* 3C-SiC (#216), vanadium-on-silicon substitution, charge +1: HSE06 (remark: from a small supercell, whose images affect the defect strongly) distance from V to C (the 4 nearest C) 1.91 Å, stretching force constant between V and C (the 4 nearest C) 13.1 eV/Å²